First-principles data

With LDA, we obtain for monoclinic Sc2BiSbSe4Te2 in Cm a reciprocal of the direction-averaged inverse hole effective mass of 0.212 m_e.
Calculations on monoclinic TiW6 in C2/m with EAM (force field) yield a bulk elastic modulus of 259 GPa.
Calculations on a sheet of SnGeSe2 in P21/m (1 layer) with HSE06@PBE yield a computed minimum direct band gap of 1.660 eV.
With LAK, we obtain for monoclinic HfZrTi2Ge2Si6 in C2 (remark: doubtful: it includes the strain energy of another functional's geometry) a formation enthalpy of -0.33 eV/atom.
Calculations on B2 NiAl with PBEsol yield a density of electronic states g(E) within roughly 0.2 eV on either side of the Fermi level of 0.414 states/eV per atom and a ⟨vF⟩ of 7.338 10⁵ m/s.
With PBEsol, we obtain for the (101) surface of FeCu4Al5 in P4/mmm (11.5 Å film) (remark: doubtful) a workfunction of 4.45 eV.
With r2SCAN, we obtain for tetragonal ordered ZnS0.8Te0.2 (100) in I-4m2 (film thickness 5.9 Å) an ionization potential (IP) of 5.24 eV.
Calculations on trigonal ordered Cd0.5Hg0.5Se (11-20) in P3m1 (film thickness 6.5 Å) with PBE yield an ionization potential (IP) of 5.59 eV.
Calculations on cubic Sn4Ge3C in P-43m with PBEsol yield a formation enthalpy of 0.35 eV/atom.
With HSE06@PBE, we obtain for the (100) surface of SrCl2 in Pnnm (9.9 Å film) a computed electronic band gap of 6.35 eV. In experiments on bulk SrCl2 (Fm-3m), the band gap is 7.5 eV.
Calculations on neutral Ge on the Sn site (Ge_Sn) in monoclinic Sn2GeSiO8 in C2/m (36 atoms per supercell, pure elements as reference) with r2SCAN (remark: doubtful: it includes the strain energy of another functional's geometry) yield a defect formation enthalpy ΔHf of -0.17 eV.
With PBEsol, we obtain for tetragonal RhPt (110) in P4/mmm (film thickness 9.6 Å) a workfunction of 5.52 eV.
With vdW-DF-cx, we obtain for PtCo2Si6 in Immm a density of electronic states g(E) within roughly 0.2 eV on either side of the Fermi level of 0.294 states/eV per atom.
Calculations on a Sn dopant on a P site (Sn_P) (5-fold site) in γ-P3N5 (1 of 12 replaced) with PBEsol yield a computed maximum gap around the Fermi energy of 2.445 eV and a computed E_gap (HOMO-LUMO) of 0.000 eV. Experimentally, P3N5 (amorphous) has an optical gap of 5.1 eV (film, approximate value).
Calculations on rutile SnO2 (001) (film thickness 4.9 Å) with HSE06@PBE yield a computed electronic band gap of 1.85 eV. As measured, bulk SnO2 (P42/mnm) has a band gap of 3.54 eV.
Calculations on monoclinic SnPb2CdZnSe5 in Cm with HSE06@PBE yield a computed electronic band gap of 0.84 eV.
With PET-MAD-S 1.6 (machine-learned potential), we obtain for a Hf dopant on an Y site (Hf_Y) in rock-salt YSb in Fm-3m (1 of 16 replaced) a ΔE_sub of 1.91 eV.
Calculations on a neutral W monovacancy (V_W) (site 3 of 3) in trigonal W3MoSSe7 in P3m1 (36 atoms per supercell, pure elements as reference) with PBE (remark: doubtful: it includes the strain energy of another functional's geometry) yield a defect formation enthalpy ΔHf of 4.94 eV.
Calculations on antifluorite K2S (111) (film thickness 16.6 Å) with HSE06@PBE yield a computed electronic band gap of 3.10 eV.
With WC, we obtain for zinc-blende InBi (110) (film thickness 14.5 Å) (remark: doubtful) a density of electronic states g(E) within roughly 0.2 eV on either side of the Fermi level of 0.045 states/eV per atom.
Calculations on a substitutional Ge impurity (Ge_Sb) in gray antimony (Sb) (1 of 32 replaced) with r2SCAN yield a density of electronic states g(E) within roughly 0.4 eV on either side of the Fermi level of 0.173 states/eV per atom.
Calculations on a neutral Pd monovacancy (V_Pd) in orthorhombic PdSe2 (Se-rich limit, 24-atom supercell) with rVV10 yield a defect formation enthalpy ΔHf of 0.06 eV.
Calculations on tetragonal In (110) in I4/mmm (film thickness 19.5 Å) with LDA (remark: doubtful: it includes the strain energy of another functional's geometry) yield a surface energy σ of 0.60 J/m². In the lab, In (I4/mmm) shows a mean surface energy of 0.674 J/m² (high temperature, near melting point).
Calculations on a free-standing 2D crystal of beta-CdH2O2 (number of layers: 1) with optB88-vdW yield an EA of 2.15 eV.